O'3-NaNiO$_{2}$
functional: revTPSS
magnetic moment per atom: 0.25 Bohr magnetons per atom

zircon-type YCrO$_{4}$
functional: r2SCANh
remark: in its own antiferromagnetic order
magnetic moment per atom: 0.00 Bohr magnetons per atom

α-Li$_{2}$IrO$_{3}$ [C2/m]
functional: B3LYP
magnetic moment per atom: 0.00 Bohr magnetons per atom

Na1 O4 V2 [C2/c]
functional: SCAN
magnetic moment per atom: 0.43 Bohr magnetons per atom

A15 Nb$_{3}$Sn
functional: B3LYP
magnetic moment per atom: 0.00 Bohr magnetons per atom

Sn3 Y5 [P6$_{3}$/mcm]
functional: vdW-DF-cx
magnetic moment per atom: 0.00 Bohr magnetons per atom

hexagonal CrH [P63/mmc]
functional: PBE
magnetic moment per atom: 0.00 Bohr magnetons per atom

cubic Laves phase HfZn$_{2}$
functional: RPBE
magnetic moment per atom: 0.28 Bohr magnetons per atom

Eu1 K2 Se5 Si1 [P2$_{1}$/c]
functional: vdW-DF-cx
remark: in its own antiferromagnetic order
magnetic moment per atom: 0.00 Bohr magnetons per atom

Co3 Lu1 [R$\bar{3}$m]
functional: revPBE+D3
magnetic moment per atom: 0.91 Bohr magnetons per atom

Ba1 Mn2 Sb2 [I4/mmm]
functional: rVV10
remark: in its own antiferromagnetic order
magnetic moment per atom: 0.00 Bohr magnetons per atom

C15 ZrCo2 [Fd-3m]
functional: r2SCAN+rVV10
magnetic moment per atom: 0.67 Bohr magnetons per atom